VTlF2 (R-3m)
functional: DFT (PBEsol)
E_f: -1.61 eV/atom

Pd5Sn (R32)
functional: AM05
remark: doubtful: it includes the strain energy of another functional's geometry
E_f: -0.36 eV/atom